Calculated properties

When a surface Si atom (bonded to 3 N, and to N of the adsorbate; 0.2 Å below the adsorbate-free surface's top heavy atom; one of 2 alike) beside reacted Ta(NMe2)5 (split into C8H23N4Ta (on N and Si), H (on N) and C2H6N (on Si)) on clean β-Si$_{3}$N$_{4}$(0001) surface (areal coverage of 0.67 per square nanometer) is calculated with PBEsol ΔSCF on r2SCAN+rVV10 geometries (remark: its lab check passed, but had no case like this; the surface is metastable, as it has a lower form; other products may be lower), the Si 2p3/2 binding energy (referenced to the vacuum level of the adsorbate-free surface, calibrated to one measured line) is 107.01 eV and the E$_{B}$(Si 2p3/2) − E$_{B}$(substrate Si 2p3/2) is 0.28 eV.

We ran HSE on an Y–Ta defect pair ($\mathrm{Y_{Hf}}$–$\mathrm{Ta_{Hf}}$) in m-hafnium oxide (charge -1, spin 1/2, about C1 symmetry, nucleus: O with 3 Hf at 2.11 to 2.28 Å and 1 Ta at 2.21 Å, 2.21 Å from the atom with the most spin) and found that its ¹⁷O A-tensor eigenvalue of smallest magnitude is 3.34 MHz, its ¹⁷O principal hyperfine coupling constant (middle by magnitude) is 5.27 MHz, its principal component of A(¹⁷O) with the largest absolute value is -7.45 MHz and its core contribution to the ¹⁷O Fermi contact term is 1.58 MHz.

We ran r²SCAN on zirconium nitride [Fm$\bar{3}$m] (under uniaxial tension along [110], all other stress components relaxed) (remark: not checked against measurements; approximate; only a few wavevectors were tested) and found that its σ$_{true}$ at first loss of stability (by phonon softening) is 43.1 GPa and its tensile ε$_{eng}$ at instability onset is 20.7 %.

When breakdown of Hf(NH$_{3}$)F$_{4}$ already adsorbed on Hf/N-terminated HfN(100) into HfF$_{4}$* and NH$_{3}$* is calculated with RPBE//rev-vdW-DF2 (remark: this method puts whole depositions too far uphill), the reaction energy for separately adsorbed reactants and products is 0.08 eV.

We ran transition-state theory on r2SCAN+rVV10 on the reaction Hf-O + H2 → Hf-H + H-O of one molecule with one Hf-O bond in non-crystalline HfAl$_{2}$O$_{5}$ (for one 2.11 Å Hf–O linkage taken as typical, its attacked Hf having 8 bonds to O and its outgoing O having 2 to Al and 1 to Hf, at 106° and 113° to the linkage) (remark: not checked against measurements; a learned potential made the glass; other bonds change too; the attacked bond doesn't fully break; no tunnelling or back reaction) and found that its base-10 logarithm of the ZPE-inclusive rate prefactor in s⁻¹ at 25 °C is 13.6, its base-10 logarithm of the ZPE-inclusive rate prefactor in s⁻¹ at 400 °C is 13.1 and its base-10 logarithm of the ZPE-inclusive rate prefactor in s⁻¹ at 900 °C is 12.9.

We ran r²SCAN on a Ga atom (bonded to 4 O; 3.36 Å from the defect) at an O vacancy (charge +2; the missing O was bonded to 3 Ga; nearest metals Ga at 1.7 Å, Ga at 2.3 Å, Ga at 2.3 Å, Ga at 3.4 Å and Ga at 3.6 Å) in amorphous multicomponent oxide with In, Ga and Zn cations in a mole ratio of 1:4:1 (remark: such values missed their lab check; a learned potential made the glass) and found that its ⁷¹Ga quadrupole coupling constant (C_Q) is -13.9 MHz and its quadrupolar asymmetry parameter η$_{Q}$ is 0.28.

When CH2CH2I adsorbed on Ru(0001) precovered with 2.9 PF3 per nm² (1.02 nm² cell) is calculated with RPBE//rev-vdW-DF2 (remark: the same calculation in rev-vdW-DF2 missed its lab check on clean surfaces; an adsorbed state may be short-lived), the formation energy taking CH$_{4}$(g), HI(g) and H$_{2}$(g) as reference states is 2.12 eV.

When an O atom (neighbours Ga at 1.84 Å (which has 4 O), Ga at 1.84 Å (4 O), Ga at 1.87 Å (4 O); 3.92 Å from the defect) at an O vacancy holding one H (charge +1; as H on metal; the missing O was bonded to 2 Ga and 1 Zn; nearest metals Ga at 1.8 Å, Zn at 2.1 Å, Ga at 2.7 Å, Ga at 3.6 Å and Ga at 3.6 Å) in amorphous gallium zinc oxide with an atomic Ga:Zn ratio of 2:1 is calculated with r²SCAN (remark: such values missed their lab check; a learned potential made the glass), the ¹⁷O quadrupolar coupling constant C_Q is 5.74 MHz and the quadrupolar asymmetry parameter η$_{Q}$ is 0.24.

We ran r2SCAN+rVV10 on the reaction Si-O + CH3OH → Si-OCH3 + H-O of one molecule with one Si-O bond in H-free amorphous silicon oxycarbide with 9 at.% C (Si$_{42}$C$_{10}$O$_{64}$ model) (one representative site, d(Si–O) = 1.67 Å, ∠Si–O–Si = 131°, attacked Si bound to 3 O + 1 C, leaving O to 2 Si) (remark: this method missed its lab check on reaction energies; the glass is a bond-switching model) and found that its overall reaction energy from the free gas molecule and guest-free glass to the product (negative if downhill) is 0.43 eV.

We ran r²SCAN on InP (F-43m) with As on 6.25% of the P sites (1.2×10²¹ cm⁻³) (periodic array of neutral dopants, at the undoped r2SCAN+rVV10 lattice) (remark: not checked against measurements) and found that its ⟨Δa/a⟩ expected on full cell relaxation is 0.205 %, its dopant lattice expansion coefficient β = (Δa/a)/N is 1.67 Å^3 and its calculated bandgap variation arising from impurity-induced lattice strain alone is -0.036 eV.

We ran HSE on interstitial N in monoclinic ZrO2 [P21/c] (net spin 1 μB at charge 0 and 0 μB at charge -1, in a metastable form at charge 0) (remark: one charge is never the lowest (negative U); such energies were too low in their lab check) and found that its photon energy of vertical emission on electron capture at charge 0, if radiative is 1.27 eV and its vertical absorption energy for exciting an electron from the defect at charge -1 to the conduction band is 4.31 eV.

We ran r2SCAN on HSE06 geometries on a Mn–Li defect pair ($\mathrm{Mn_{Ga}}$–$\mathrm{Li_{Ga}}$) in alpha-gallium nitride (charge +1, spin 1/2, about Cs symmetry, nucleus: Ga with 4 N at 1.93 to 2.02 Å, 3.2 Å from the atom with the most spin, mean of 2 alike) (remark: the ground state is unsure; may not be the lowest state of this charge; may be spin-contaminated) and found that its nuclear quadrupole coupling constant (NQCC) of gallium-69 is 20.7 MHz and its net unpaired spin inside the atomic Voronoi polyhedron is 0.009 electrons.